[PET-OMAD-S (machine-learned potential)] TiAl2 (space group Pmmn), -1.5% biaxial strain in the (001) plane: E_strained − E_unstrained = 4.189 meV atom⁻¹, average in-plane stress (tensile positive) = -2.797 GPa
[r²SCAN] V7Cr6 (space group R-3m, #166), +3% biaxial strain parallel to (0001): lattice parameter a = 4.833 Å, unit-cell edge length c = 25.05 Å, crystal density = 6.573 g/cc, mean nearest-neighbor separation = 2.424 Å, shortest V nearest-neighbour distance = 2.256 Å, maximum first-shell V–neighbour separation r_max = 3.024 Å
[PBEsol] CaSiCl6 (space group Fm-3m, #225): effective mass of electrons = 0.45 m_e
[HSE12] NbW2MoS8 (space group P3m1, #156), [1-100] axis strained uniaxially by -1.2%: computed E_g = 0.0 eV
[r²SCAN] Mn2Hg2SeTe3 (space group Cm, #8): crystal density = 6.269 g/cc, mean nearest-neighbor separation = 2.695 Å, lattice parameter a = 7.833 Å, unit-cell parameter b = 4.523 Å, unit-cell edge length c = 14.78 Å, lattice parameter β (conventional cell) = 100.2 deg
[PBEsol+SOC] UNiP2 (space group P4/nmm), +0.5% biaxial strain in the (001) plane: net magnetic moment μ = 0.2 μ_B/atom
[rVV10] C4H4Cl2HgN2 (space group C2/c): E_f = -0.2 eV per atom
[r²SCAN] Ti2VPtN (space group P4/mmm): average volume per atom = 13 A^3/atom
[PBEsol] Ga2AlAs3 (space group C222): shear modulus (VRH average) = 41.78 GPa, polycrystalline Young's modulus (Hill) = 104.6 GPa, Hill-averaged Poisson ratio = 0.252, empirically estimated Vickers hardness = 6.309 GPa, speed of sound (longitudinal, polycrystalline) = 5.149 km s⁻¹
[r²SCAN] Bi4Sb3Se (space group Pm, #6), fixed Bi4As3Se cell: N(E) within ~0.2 eV of E_F = 0.407 states/eV per atom
[PET-MAD-S 1.6 (machine-learned potential)] BaSnAs (space group P21/m): B_0 = 35 GPa
[HSE06] Ga3Al3P4N2 (space group P3m1): average volume per atom = 17 A^3/atom
[HSE06+D3(BJ)] V2Pt2Se7Te (space group P3m1, #156), ↑↓↑↓ spin stacking of (10-10) planes: computed E_g = 0.0 eV
[PET-MAD-S 1.6 (machine-learned potential)] CsRbAgBi (space group Amm2): B_0 = 15 GPa
[HISS] MgZrCu (space group P4/nmm, #129): computed E_g = 0.0 eV
[PET-OMat-S (machine-learned potential)] Ta2Ir (space group I4/mmm): average volume per atom = 17 A^3/atom